Computed values

DFT-HSE06 run on trigonal Ti2HfSiC4 [P3m1, no. 156], (11-20) facet, slab thickness = 6.7 Å finished: calculated direct band gap = 1.559 eV
HISS run on SrTiF6 [Fm-3m] (remark: doubtful) finished: hole effective mass (harmonic mean over directions) = 6.178 m0
SevenNet-l3i5 (machine-learned potential) run on orthorhombic InSc2YN4 [Imma, no. 74] finished: Voigt–Reuss–Hill shear modulus = 97.43 GPa, Young's modulus E in the Hill approximation = 246.1 GPa, polycrystalline Poisson's ratio ν (Hill average) = 0.263, aggregate compressional wave velocity VP = 7.308 km s⁻¹, aggregate shear-wave velocity VS = 4.144 km s⁻¹, Debye temperature from elastic wave velocities = 586.6 K
HSE12s run on trigonal Ti2TaSiC4 [P3m1, no. 156], N-on-C substitution (N(C)) (next to 3 Si and 1 Ta), 1 in every 16 substituted finished: density of states N(E) averaged over approximately EF ± 0.4 eV = 0.146 states/eV per atom
r2SCAN0+SOC run on monoclinic Cd8SSeTe6 [Cm, no. 8], neutral vacant Te site (Va(Te)) (site 5 of 6), periodic cell with 32 atoms finished: calculated widest band gap in the vicinity of the Fermi level = 1.888 eV, calculated highest occupied to lowest unoccupied eigenvalue gap = 1.888 eV
DFT-r2SCAN run on WC-type WN, Ti-on-W substitution (Ti(W)), 1 in every 18 substituted finished: ΔE_sub = -4.5 eV
DFT-r2SCAN run on ZrGe3, (001)-oriented film, t ≈ 10 Å, outermost Zr atoms replaced with Y finished: density of states N(E) averaged over approximately EF ± 0.2 eV = 0.380 states/eV per atom
DFT-HSE06 run on InCuS2, (010)-oriented film, ca. 8 Å thick, in the ordered crystal's own setting, outermost S sites occupied by Te finished: conduction band minimum below the vacuum level = 3.9 eV
PBEsol+DMFT run on tetragonal AgCoY2 [P4/mmm, no. 123], (110) facet, slab thickness = 9.5 Å finished: largest screened d-shell local moment in the paramagnetic phase = 0.293 Bohr magnetons, maximum equal-time d-shell moment = 1.481 Bohr magnetons, quasiparticle mass renormalisation = 1.204
DFT-r2SCAN run on tetragonal TiCu4Te4 [I-42m, no. 121], Bi-on-Te substitution (Bi(Te)), 1 in every 16 substituted (remark: doubtful) finished: total spin moment per cell = 0.333 Bohr magnetons, highest spin moment of any atom = 0.149 Bohr magnetons
DFT-r2SCAN run on orthorhombic GaKSb4 [Pnma, no. 62], Zn-on-Ga substitution (Zn(Ga)), 1 in every 8 substituted finished: a = 10.51 Å, cell parameter along the b axis = 4.211 Å, lattice constant c = 18.10 Å, average bond length at the dopant site (4 nearest neighbors) = 2.692 Å, volume change per atom = -0.173 %
DFT-r2SCAN run on V4Au2CN [P-3m1] finished: calculated E_gap = 0.0 eV
DFT-r2SCAN run on Si2C [P2/m] finished: minimum nearest-neighbour distance = 1.645 Å
DFT-PBEsol run on tetragonal Al4Co5W [P4/mmm, no. 123], (110) facet, slab thickness = 7.8 Å finished: γ_surf = 2.6 J/m2
PET-OMAD-S (machine-learned potential) run on Ti2PdSi2 [C2/m], neutral Pd-on-Ti antisite (site 1 of 2), 30-atom cell, from the pure elements finished: formation enthalpy = 1.0 eV
PET-MAD-S 1.6+D3(BJ) (machine-learned potential) run on HgCd3S4 [Amm2] finished: cell volume per atom = 25 Å³ per atom
revTPSS run on monoclinic Pt6Y2P [C2/m, no. 12] finished: density of states N(E) averaged over approximately EF ± 0.4 eV = 0.377 states/eV per atom
r2SCAN+SOC run on orthorhombic PbClBr [Pnma, no. 62], (001) facet, slab thickness = 13.7 Å (remark: doubtful: it includes the strain energy of another functional's geometry) finished: γ_surf = 0.2 J/m2
DFT-HSE06 run on rhombohedral perovskite AlBiO3, Ti-on-Bi substitution (Ti(Bi)), 1 in every 8 substituted (remark: doubtful) finished: calculated widest band gap in the vicinity of the Fermi level = 2.877 eV
DFT-HSE06 run on TiW3 [R-3m], (0001) surface, 4.6 Å film finished: calculated E_gap = 0.0 eV
HSE06+D3 run on monoclinic Sn3ZrSe8 [P2/m, no. 10], two-dimensional crystal, 2L finished: mean nearest-neighbour distance = 2.687 Å, out-of-plane distance between the outermost atoms = 9.581 Å, average spacing between adjacent layers = 6.381 Å
HSE12 run on Ti3VGe4Si4 [C2], neutral Ge vacancy (next to 3 Ge, 2 Si, 2 Ti and 3 V), 36-atom cell finished: density of states N(E) averaged over approximately EF ± 0.4 eV = 0.289 states/eV per atom
DFT-HSE06 run on tetragonal AgRhMg6 [I4/mmm, no. 139] (remark: doubtful: it includes the strain energy of another functional's geometry) finished: formation energy per atom = -0.2 eV per atom
SOGGA run on trigonal V2Ag2MgBaO8 [P-3, no. 147] finished: one-third of the trace of the high-frequency dielectric tensor = 4.632, mean long-wavelength refractive index = 2.152